1. 4H-silicon carbide, Er dopant on a C site, 4H, C(k) site, q = +3, off-center Er (vacancy-interstitial-like), no phonon-carrier scattering, n_def = 1×10²⁰ cm⁻³, orientational average: r²SCAN + T-matrix and Boltzmann transport (remark: this method missed its lab check on dopants that give free carriers; the defect's scattering is probably a little low) κ_lat at 300 K with the defect modeled as a pure force-constant perturbation 176 W m⁻¹ K⁻¹
2. w-aluminum nitride, C at an interstitial site, defects of charge -2 at 1 × 10²⁰ cm⁻³, no scattering by free electrons or holes: PBEsol (partly with r²SCAN force constants) + T-matrix and Boltzmann transport (remark: the same calculation in r2SCAN missed its lab check on dopants that give free carriers; the defect's scattering is probably a little low; from a small supercell, whose images affect the defect strongly) in-plane (⊥ c) lattice thermal conductivity at 300 K 129 W m⁻¹ K⁻¹, c-axis lattice thermal conductivity κL at 300 K 116 W m⁻¹ K⁻¹